| formula | symmetry | functional | result |
|---|---|---|---|
| hexagonal intermetallic Ca2Ag6Ga3 | P-62m | r2SCAN | optical dielectric constant (real part, 633 nm) -18; imaginary permittivity ε″ at 633 nm 16 |
| tetragonal strontium gallium rhodium oxide Sr8GaRh3O16 | I-42m | r2SCAN | magnetization M 0.0 μ_B/atom |
| BaMoO3(SeO3) | P21/c | r2SCAN | avg. Bader charge (Ba) 1.71 e; avg. Bader charge (Mo) 2.77 e; avg. Bader charge (Se) 2.10 e; avg. Bader charge (O) -1.10 e |
| tetragonal nickel ruthenium germanide NiRuGe4 | I4/mcm | r2SCAN | volume-normalized absorption cross section of a small nanosphere in water (400–700 nm) 12 μm²/μm³; volume-normalized absorption cross section of a small nanosphere in water (700–1350 nm) 5.9 μm²/μm³ |
| tetragonal cadmium zirconium tungsten oxide CdZrWO6 | P4_2nm | r2SCAN | electric field gradient V_zz at W 6.32 ×10²¹ V/m²; quadrupole asymmetry parameter for tungsten 0.77 |
| monoclinic nickel copper arsenide NiCuAs6 | C2/m | r2SCAN | ρλ along the worst axis 21.6 ×10⁻¹⁶ Ω m² |
| hexagonal zirconium cobalt germanide ZrCo6Ge6 | P6/mmm | r2SCAN | density of states at the Fermi energy 0.52 per eV per atom |
| Sr3InGaSn2 | Imm2 | r2SCAN | volume-normalized absorption cross section of a small nanosphere in water (400–700 nm) 12 μm²/μm³; volume-normalized absorption cross section of a small nanosphere in water (700–1350 nm) 4.4 μm²/μm³ |
| rhombohedral intermetallic RuRhPt2 | R3m | r2SCAN | plasma energy ħω_p 7.46 eV; root-mean-square Fermi velocity 5.20 ×10⁵ m/s; interconnect figure of merit ρλ 4.97 ×10⁻¹⁶ Ω m²; lowest plasma frequency ω_p 5.90 eV; max. plasma freq. 8.12 eV; product of resistivity and electron mean free path along the most favourable axis 4.21 ×10⁻¹⁶ Ω m² |
| hexagonal Rb2MnPo2S6 | P6_3/mcm | r²SCAN+rVV10 | volume 28 A^3/atom |
| monoclinic Rb3AsBr6 | P2_1/c | r²SCAN + SOC | r2SCAN band gap with spin-orbit coupling 3.24 eV |
| tetragonal intermetallic Ru2MnGa | P4/mmm | r2SCAN | volume-normalized absorption cross section of a small nanosphere in water (400–700 nm) 11 μm²/μm³; volume-normalized absorption cross section of a small nanosphere in water (700–1350 nm) 3.6 μm²/μm³ |
| orthorhombic sodium lead bromide Na2PbBr4 | Cmmm | r²SCAN+rVV10 | enthalpy of formation -1.5 eV atom⁻¹ |
| trigonal cesium calcium iridium chloride CsCaIrCl6 | P312 | r²SCAN+rVV10 | in-plane (ab) electron effective mass 7.4 m₀; m_e* along c 5.8 m₀ |
| α-BiAsO4 | - | r2SCAN | Bi 6s orbital occupancy per atom 1.9; occupied Bi 6s band center relative to the valence band maximum -7.81 eV; Bi 6p orbital occupancy per atom 1.2; occupied Bi 6p band center relative to the valence band maximum -3.76 eV; As 4s orbital occupancy per atom 0.5; occupied As 4s band center relative to the valence band maximum -8.25 eV |
| Sc3Zr3RuTe2 | P-62m | r2SCAN | avg. Bader charge (Sc) 1.33 e; avg. Bader charge (Zr) 0.77 e; avg. Bader charge (Ru) -2.71 e; avg. Bader charge (Te) -1.80 e |